First-principles data

Compound; Space group; Case; Method; Calculated direct gap Eg,dir [eV]; measured
Mg3Zn5S6Te2; P3m1, no. 156; -; rev-vdW-DF2; 0.401; -
C6H3F3; C2/c, no. 15; -; HSE06+D3; 5.774; -
HgS; R3m; -; TASK; 0.358; HgS (red HgS, P3121): band gap 2.1 eV
PbHg3Se3Te; Pmm2, no. 25; -; r²SCANh; 1.518; -
Sr2HfPtO6; Fm-3m; -; mTASK; 2.624; -
calcium gallium oxide Ca2Ga2O5; Ima2, no. 46; (001) in-plane biaxial strain of -2%; evGW0@r²SCAN; 4.903; -
GeSiCSn; I212121; +1% uniaxial strain along [010]; GW (G₀W₀@r²SCAN); 1.286; -
lead zinc telluride Pb3Zn4Te7; Cm, no. 8; -; HSE06; 1.584; -
ordered BaS0.25Se0.75; Cmmm, no. 65; -; r2SCAN; 2.406; -
cesium yttrium mercury selenide CsYHgSe3; Cmcm, no. 63; -; r2SCAN; 1.841; band gap 2.54 eV (orthorhombic, single crystal, (001) face, measured on (001) crystal face)
Rb2Al2Se3S; P1, no. 1; under 4 GPa; DD-RSH-CAM; 4.993; -
lanthanum tantalate; Pbca, no. 61; (001) in-plane biaxial strain of +2.4%; DD-r²SCANH; 5.197; -
kesterite Ag2ZnSiS4; -; (001) in-plane biaxial strain of -3%; r²SCANh; 2.947; unstrained Ag2ZnSiS4 (Pc): optical gap 3.28 eV
Zr2Pt2S3Se5; Pm, no. 6; -; HSE06; 0.723; -
full-Heusler TiFe2Ge; Fm-3m; -; SCAN; 0.708; -
yttrium oxytelluride; I4/mmm, no. 139; in the U2O2Te lattice; PBEsol; 2.256; -